r2SCAN run on BaAuMg2Si (space group I4mm) finished: DOS within ~0.2 eV of E_F = 0.380 states/eV per atom, direction-averaged Drude plasma frequency = 4.168 eV, basal-plane Drude plasma energy ħω_p = 3.791 eV, c-axis unscreened plasma energy = 4.836 eV, orientationally averaged ρλ figure of merit = 19.07 10⁻¹⁶ Ω m², resistivity–mean free path product in the basal plane = 20.41 10⁻¹⁶ Ω m²
OFR2 run on WMoSi2C4 (space group P3m1), under uniaxial strain of +2% in the [0001] direction, other dimensions fixed finished: DOS within ~0.2 eV of E_F = 0.428 states/eV per atom, strain energy = 6.494 meV atom⁻¹, uniaxial stress (tension positive) = 9.400 GPa
LDA run on CaOs2Al3 (space group P4/mmm) finished: DOS within ~0.2 eV of E_F = 0.683 states/eV per atom
r2SCAN run on Nb5Ga (space group P2/m) finished: DOS within ~0.2 eV of E_F = 0.845 states/eV per atom
PBEsol run on Ti2PdSb3 (space group P-4m2) finished: DOS within ~0.2 eV of E_F = 0.755 states/eV per atom
rev-vdW-DF2 run on Ru5Pt (space group P-6m2) finished: DOS within ~0.2 eV of E_F = 0.935 states/eV per atom
r2SCAN run on LiAg2Si (space group Fm-3m) finished: DOS within ~0.2 eV of E_F = 0.234 states/eV per atom, average Fermi velocity = 11.32 10⁵ m/s, direction-averaged Drude plasma frequency = 7.283 eV, orientationally averaged ρλ figure of merit = 10.76 10⁻¹⁶ Ω m²
MS0 run on V5Mo3 (space group Cmmm) finished: DOS within ~0.2 eV of E_F = 1.075 states/eV per atom